Simulation summary

We ran r2SCAN+rVV10 with HSE06 band edges on a W vacancy in WMoTe2Se2 (P-6m2) (in the growth regime where the defect forms most readily) (remark: further charges may be stable) and found that its ΔHf (EF = E_VBM + Eg/2) is 4.27 eV.
When a (0001) slab of BaCa2Mg9 (R-3m) (top layer 3 Mg, then Ca) is calculated with DFT-r2SCAN, the work function φ is 3.79 eV.
We ran r2SCAN+rVV10 on OsO2Br2 (I4/mmm) and found that its area-normalized exfoliation energy is 19.3 meV Å⁻², its energy of exfoliation is 53 meV atom⁻¹, its density of states D(EF) of the free-standing layer is 0.75 per eV per atom, its monolayer work function is 6.48 eV and its layer thickness d (between outermost atomic centres) is 4.98 Å.
When the (001) surface of Nb4CuSi (P4/mcc) (ending in CuSi over 4 Nb) is calculated with DFT-r2SCAN, the work function φ is 4.54 eV.